First-principles data

[DFT (r2SCAN)] CeAg2S3 (Cmmm, no. 65): calculated band gap = 0.08 eV
[DFT (r2SCAN)] Ca3Mg2Ni2As4 (P-3m1, no. 164): magnetisation = 0.035 T, spin polarisation at Fermi level = -60 %
[DFT (r2SCAN)] Ru2FeGa (P4/mmm, no. 123): nearest neighbours (Ru–Fe) = 2.58 Å, nearest neighbours (Ru–Ga) = 2.58 Å
[r2SCAN+rVV10] Tl2Cr2GeTe6 (C2/m, no. 12): mean Bader charge (Tl) = 0.46 e, mean Bader charge (Cr) = 1.00 e, mean Bader charge (Ge) = 0.47 e, mean Bader charge (Te) = -0.56 e